First-principles data

1. gas-phase reaction SiCl(CH3)3 + Si(NH2)(OSiH3)3 → Si(CH3)3(NHSi(OSiH3)3) + HCl, second reactant: a molecular model of an amino group on oxide; surface modeled: silicon oxynitride: transition-state theory with Eckart tunneling on PBE0-D3(BJ)//ωB97X-D3(BJ) (remark: not checked against measurements) log₁₀ of the rate coefficient in cm³ molecule⁻¹ s⁻¹ at 100 °C in the high-pressure limit -28.8, log₁₀ of the rate coefficient in cm³ molecule⁻¹ s⁻¹ at 200 °C in the high-pressure limit -26.5, log₁₀ of the rate coefficient in cm³ molecule⁻¹ s⁻¹ at 300 °C in the high-pressure limit -24.9, log₁₀ of the rate coefficient in cm³ molecule⁻¹ s⁻¹ at 400 °C in the high-pressure limit -23.8
2. α-cristobalite SiO2(101) with 4.9 single silanols per nm², band of the rock of CH3 bonded to Si (the highest in wavenumber of 4 such; one mode per cell) at the reacting site after the step O-H* + SiMe3Cl → O-SiMe2Cl* + CH4, 1.6 nm² cell: r²SCAN+rVV10 (remark: the product may have lower forms) participation of the named motion in the band 49 %